First-principles data

[r²SCAN] lattice diffusion of W in Rh (remark: this method missed its lab check): migration barrier of the pair of substitutional W and a vacancy on Rh sites = 2.44 eV